## Co(0001) (clean surface), surface Co atom (bonded to H and 9 Co; level with the adsorbate-free surface's top heavy atom; one of 2 alike) beside reacted PH3 (split into PH2 (on Co) and H (on Co)), coverage 1.19 × 10¹⁴ cm⁻²
r2SCAN+rVV10 results
remark: other products may be lower
Co-H bond distance: 1.76 Å
shortest Co–Co bond length: 2.41 Å
longest Co–Co bond length: 2.48 Å

## clean Si-Co-Si trilayer-terminated CoSi$_{2}$(111), surface Co atom (bonded to H and 7 Si; 0.6 Å below the adsorbate-free surface's top heavy atom) beside reacted B2H6 (split into B2H5 (on Co and Si) and H (on Co)), coverage 0.91 × 10¹⁴ cm⁻²
r2SCAN+rVV10 results
remark: other products may be lower
Co-H bond distance: 1.59 Å
shortest Co-Si bond distance: 2.25 Å
longest Co-Si bond distance: 2.35 Å

## Ru(0001), with a full layer of H in fcc hollows, Co atom (in C3H2CoNO4; bonded to H, 3 C and N, and to Ru of the surface) of reacted Co(CO)3(NO) (turned into C3HCoNO4 (with H from the slab, on H and Ru)), coverage 0.99 per nm²
r2SCAN+rVV10 results
remark: other products may be lower
Co-H bond distance: 1.72 Å
shortest Co-C bond distance: 1.76 Å
longest Co-C bond distance: 1.78 Å
Co-N bond distance: 1.92 Å
r(Co_ads–Ru_surf): 2.98 Å
vertical position with respect to the top non-H surface atom prior to adsorption: 2.8 Å